Calculated properties

Calculations on Ni2GeSi (space group P2_1) (+1% biaxial strain in the (001) plane, other dimensions held) with PBE yield a near-Fermi-level density of states (DOS, window half-width ≈ 0.2 eV) of 0.371 states/eV per atom.

With optB88-vdW, we obtain for CdHgSn2S4 (space group P3m1) a near-Fermi-level density of states (DOS, window half-width ≈ 0.2 eV) of 0.181 states/eV per atom.